Within r²SCAN, a (11-22) slab of C40 NbSi2 is found to have a work function φ of 4.48 eV. Experimentally, NbSi2 (P6222) has a work function of 4.18 eV (298 K).

Within r²SCAN, the (111) surface of Co3CuN [Pm-3m] is found to have a work function φ of 5.29 eV.

Within r²SCAN, a (0 0 1) slab of tetragonal Sc5SiSe4 [No. 87] is found to have a work function φ of 3.12 eV.

A (11-20) slab of rhombohedral Hf2CuAl3 [No. 166] was studied in r2SCAN+rVV10, where its work function φ equals 4.41 eV.

Within GGA-PBEsol, the (111) surface of Rh2TaGa [Fm-3m] is found to have a work function φ of 5.04 eV.

Within GGA-PBEsol, a (11-23) slab of rhombohedral Y3Rh4Hg [No. 166] is found to have a work function φ of 3.57 eV.

A (3 1 0) slab of tetragonal LaMg8Al4 [No. 139] was studied in r²SCAN, where its work function φ equals 3.78 eV.

Within r²SCAN, the (101) surface of Mn8Ir [I4/mmm] is found to have a work function φ of 3.73 eV.